First-principles data

Q: What does PET-OMat-S (machine-learned potential) give for Zn substituting for Si in Ti2SiGe in Pmmm (1 in 8)?
A: The substitutional energy is 0.50 eV.

Q: What does SevenNet-0 (machine-learned potential) give for the point defect Sb_Si in zinc-blende SiGe (1 in 16)?
A: The substitutional energy is 0.32 eV.